Simulation summary

- HfCl3 + GeH3Cl abstraction channel of the gas-phase HfCl4 + GeH3 reaction: ωB97X-D3(BJ) first reactant's reacting Hf–Cl bond length 2.31 Å, MBO(Hf–Cl) for the reacting bond in the first reactant 1.17, Hirshfeld stockholder charge of the first reactant's hafnium atom 0.66 e